We ran LDA on CoCuBi [F-43m, cubic] (remark: doubtful) and found that its heat of formation is 0.6 eV/atom.
When Fe7InN2 [P4/mmm] is calculated with PBEsol, the net magnetization is 1.2 μ_B/atom.
We ran r2SCAN+D3(BJ) on C30H36Br2N2O4 [P-1, triclinic] (remark: doubtful: the cell isn't fully relaxed) and found that its directional harmonic mean hole mass ⟨1/m_h*⟩⁻¹ is 3.292 m0.
We ran WC on Al4Se4TeS [Pmm2, orthorhombic] and found that its calculated smallest direct gap is 2.451 eV.
When CsIBr6 [R-3, rhombohedral] is calculated with PET-MAD-S 1.6 (machine-learned potential), the shear modulus (VRH average) is 5.12 GPa, the VRH Young's modulus is 13.03 GPa, the elastic stiffness constant C11 is 15.18 GPa, the elastic stiffness constant C12 is 5.52 GPa, the elastic stiffness constant C13 is 5.75 GPa and the elastic stiffness constant C33 is 22.84 GPa.
We ran HSE06 on Ag2ZnSnSTe3 [Cm, monoclinic] (-1% (001) biaxial strain) and found that its calculated energy band gap is 0.5 eV.
We ran PET-OMat-S (machine-learned potential) on Sc4As2PSe [P4/mmm, tetragonal] and found that its B_0 is 88 GPa.
When Ca4Mg2As2BiSb [Cm, monoclinic] (uniaxial strain ε = -0.5% along [001]) is calculated with r²SCAN, the unit-cell parameter a is 16.62 Å, the b-axis length is 4.435 Å, the lattice parameter c is 7.687 Å, the D_calc is 4.043 g/cm^3, the ⟨d_NN⟩ is 2.827 Å and the minimum first-shell distance around Bi is 2.939 Å.